First-principles data

| Formula | Case | Theory | Remark | Adsorption-induced vacuum level shift ΔE_vac (relative to the surface without adsorbate) [eV] |
|---|---|---|---|---|
| bare monoclinic HfO2(001) | intact adsorbed MoF6, coverage 0.95 per nm² | r2SCAN on r2SCAN+rVV10 geometries | the surface is metastable, as it has a lower form; partly dissociated, with a bond stretched by over 18%; at best metastable, as a reacted form is lower; a bond of the surface opens | 0.46 |
| Ge(100)-p(2×2) (clean, buckled dimers) | intact adsorbed CF3COOH, coverage 0.78 per nm² | r2SCAN on r2SCAN+rVV10 geometries | - | 0.35 |